Formula  System  Theory  Remark  Mean bond length of F bound to 2 cations (at the surface) [Å]  Mean Bader charge of F bound to 2 cations (at the surface) [e]  Mean bond length of O bound to 2 cations (at the surface) [Å]  Mean Bader charge of O bound to 2 cations (at the surface) [e]  Mean bond length of O bound to 4 cations (at the surface) [Å]  Mean Bader charge of O bound to 4 cations (at the surface) [e]
free-standing fluorite (Fm-3m) CeO₂(100) slab with 6 cation layers  29 Å² surface cell, 1 × (one O swapped for 2 F) on each of the top and bottom faces  r2SCAN+rVV10  not checked against measurements  2.31  -0.73  2.09  -1.00  2.42  -1.21